Task: estimate the DFT-HSE06 result for SrFeO6I (11-20) [P312] (d_slab = 10.4 Å) (remark: not the ground state).
Answer: ⟨d_NN⟩ 1.879 Å, extent of the slab's atomic coordinates along the surface normal 9.425 Å and separation of the closest pair of atoms 1.661 Å

Q: What does DFT-r2SCAN give for PtPd8Sn2 (001) [Immm] (d_slab = 11.8 Å)?
A: The ⟨d_NN⟩ is 2.681 Å, the extent of the slab's atomic coordinates along the surface normal is 10.23 Å and the separation of the closest pair of atoms is 2.632 Å.

Task: estimate the DFT-HSE06 result for Cs3BAs2 (110) [C2/c] (d_slab = 20.2 Å).
Answer: ⟨d_NN⟩ 2.678 Å, extent of the slab's atomic coordinates along the surface normal 18.69 Å and separation of the closest pair of atoms 1.866 Å

Q: What does DFT-r2SCAN give for Sr3Au2Sn (101) [P4/mmm] (d_slab = 14.4 Å)?
A: The ⟨d_NN⟩ is 3.210 Å, the extent of the slab's atomic coordinates along the surface normal is 13.24 Å and the separation of the closest pair of atoms is 3.104 Å.